[r2SCAN molecular dynamics] Cl-terminated Si(100)-(2×1) (one Cl per dimer atom), one impact of a neutral 25 eV He atom, incident along the normal, aimed at a point 0.1 Å from the highest Si atom, on a line that passes 0.75 Å from Cl 1.9 Å above the top and 0.10 Å from Si at the top, slab at 0 K, depths below the host's highest atom, negative above it (remark: one trajectory, not a mean): gain in potential energy (at 0.4 fs) = 0.02 eV, gain in potential energy (at 2.2 fs) = 0.27 eV, gain in potential energy (at 4.2 fs) = 2.33 eV, gain in potential energy (at 6.3 fs) = 10.63 eV, gain in potential energy (at 9 fs) = 9.07 eV, gain in potential energy (at 11.2 fs) = 2.38 eV